DFT results

amorphous In-Ga oxide (In:Ga = 1:1), O atom (bonded to 2 In and 1 Ga; 3.97 Å from the defect) at an O vacancy (charge +2; the missing O was bonded to 1 In and 2 Ga; nearest metals Ga at 1.8 Å, In at 1.9 Å, Ga at 2.9 Å, Ga at 3.2 Å and In at 3.7 Å); r2SCAN (remark: not checked against measurements; a learned potential made the glass; without the cell's charged background, about 0.2 eV higher per unit of positive charge; with the core hole its sign may differ); initial-state O 1s binding energy relative to the average for oxygen in the defect-free film -0.26 eV; initial-state O 1s core-level shift (CLS) from the same atom's binding energy in the pristine structure 0.03 eV
amorphous indium gallium zinc oxide with an atomic ratio of In:Ga:Zn = 2:3:1, O atom (bonded to 1 In, 1 Ga and 2 Zn; 2.99 Å from the defect) at an O vacancy with one H 3.0 Å away (charge -1; as H on metal; the missing O was bonded to 2 Ga and 1 Zn; the metals nearest to the vacant site are Zn at 1.8 Å, In at 2.0 Å, In at 2.5 Å, Ga at 3.3 Å and Ga at 3.5 Å); r2SCAN (remark: not checked against measurements; a learned potential made the glass; metals trap two of the electrons, and in HSE06 such forms are almost never as stable as charge +1; includes a lasting rearrangement of the glass; without the cell's charged background, about 0.2 eV higher per unit of positive charge; with the core hole its sign may differ); initial-state O 1s binding energy relative to the average for oxygen in the defect-free film 0.17 eV; initial-state O 1s core-level shift (CLS) from the same atom's binding energy in the pristine structure 0.18 eV
amorphous indium gallium oxide with an atomic In:Ga ratio of 1:2, O atom (bonded to 3 Ga; 3.78 Å from the defect) at an O vacancy (charge +2; the missing O was bonded to 1 In and 2 Ga; nearest metals Ga at 2.4 Å, In at 2.5 Å, Ga at 2.5 Å, In at 3.1 Å and Ga at 3.6 Å); r2SCAN (remark: not checked against measurements; a learned potential made the glass; includes a lasting rearrangement of the glass; without the cell's charged background, about 0.2 eV higher per unit of positive charge; with the core hole its sign may differ); initial-state O 1s binding energy relative to the average for oxygen in the defect-free film -0.10 eV; initial-state O 1s core-level shift (CLS) from the same atom's binding energy in the pristine structure -0.65 eV
a-InGaZnO4 model prepared by cooling at 270 K/ps, O atom (bonded to 2 In and 1 Ga; 3.38 Å from the defect) at an O vacancy with one H 4.6 Å away (charge +1; as H on metal; the missing O was bonded to 1 In and 3 Zn; the metals nearest to the vacant site are Zn at 1.9 Å, Zn at 2.3 Å, In at 2.6 Å, Zn at 2.9 Å and Ga at 3.2 Å); r2SCAN (remark: not checked against measurements; a learned potential made the glass; includes a lasting rearrangement of the glass; without the cell's charged background, about 0.2 eV higher per unit of positive charge; with the core hole its sign may differ); initial-state O 1s binding energy relative to the average for oxygen in the defect-free film 0.08 eV; initial-state O 1s core-level shift (CLS) from the same atom's binding energy in the pristine structure -0.17 eV
amorphous indium gallium zinc oxide with an atomic ratio of In:Ga:Zn = 1:4:1, O atom (bonded to 1 In and 2 Ga; 2.96 Å from the defect) at interstitial H (charge -1; as a hydroxyl; nearest metals Ga at 2.5 Å, In at 2.7 Å, In at 2.8 Å, In at 3.2 Å and Ga at 3.2 Å); r2SCAN (remark: not checked against measurements; a learned potential made the glass; metals trap two of the electrons, and in HSE06 such forms are almost never as stable as charge +1; without the cell's charged background, about 0.2 eV higher per unit of positive charge; with the core hole its sign may differ); initial-state O 1s binding energy relative to the average for oxygen in the defect-free film 0.23 eV; initial-state O 1s core-level shift (CLS) from the same atom's binding energy in the pristine structure 0.04 eV
amorphous indium zinc oxide with an atomic In:Zn ratio of 1:1, O atom (bonded to 3 In and 1 Zn; 3.50 Å from the defect) at an O vacancy holding one H (charge +1; as H on metal; the missing O was bonded to 3 In and 1 Zn; nearest metals Zn at 1.8 Å, In at 2.2 Å, In at 2.3 Å, In at 2.8 Å and In at 2.9 Å); r2SCAN (remark: not checked against measurements; a learned potential made the glass; without the cell's charged background, about 0.2 eV higher per unit of positive charge; with the core hole its sign may differ); initial-state O 1s binding energy relative to the average for oxygen in the defect-free film 0.14 eV; initial-state O 1s core-level shift (CLS) from the same atom's binding energy in the pristine structure -0.06 eV
amorphous indium gallium zinc oxide with an atomic ratio of In:Ga:Zn = 2:1:3, O atom (bonded to 1 In, 1 Ga and 2 Zn; 2.80 Å from the defect) at interstitial H (charge -1; as a hydroxyl; nearest metals Zn at 2.3 Å, Zn at 2.4 Å, Ga at 2.7 Å, Zn at 2.9 Å and Ga at 3.0 Å); r2SCAN (remark: not checked against measurements; a learned potential made the glass; it may ionize in a larger cell; metals trap two of the electrons, and in HSE06 such forms are almost never as stable as charge +1; without the cell's charged background, about 0.2 eV higher per unit of positive charge; with the core hole its sign may differ); initial-state O 1s binding energy relative to the average for oxygen in the defect-free film -0.29 eV; initial-state O 1s core-level shift (CLS) from the same atom's binding energy in the pristine structure -0.41 eV
amorphous gallium zinc oxide with an atomic Ga:Zn ratio of 5:1, O atom (of a hydroxyl; neighbours Ga at 1.93 Å (which has 5 O), Ga at 2.11 Å (4 O); H at 0.968 Å; 0.97 Å from the defect) at interstitial H (charge -1; as a hydroxyl; nearest metals Ga at 2.4 Å, Ga at 2.6 Å, Zn at 2.7 Å, Ga at 3.0 Å and Ga at 3.2 Å); r2SCAN (remark: not checked against measurements; a learned potential made the glass; metals trap two of the electrons; includes a lasting rearrangement of the glass; without the cell's charged background, about 0.2 eV higher per unit of positive charge; with the core hole its sign may differ); initial-state O 1s binding energy relative to the average for oxygen in the defect-free film 0.15 eV; initial-state O 1s core-level shift (CLS) from the same atom's binding energy in the pristine structure 0.28 eV